First-principles data

amorphous InGaZnO$_4$ generated with a cooling rate of 3 K/ps, O atom (bonded to 2 Ga and 2 Zn at 1.87 to 2.11 Å), defect-free, quenched sample 1 by r²SCAN (remark: such values missed their lab check; a learned potential made the glass) => nuclear quadrupole coupling constant C_Q of ¹⁷O 4.86 MHz, electric field gradient asymmetry parameter 0.53